Simulation summary

## Li migration along the Σ5 (310)[001] symmetric tilt grain boundary in fcc Rh
RPBE results
remark: the same calculation in r2SCAN missed its lab check
ΔE_seg (reference: most stable solute site in bulk Rh, negative = segregation favored): -0.32 eV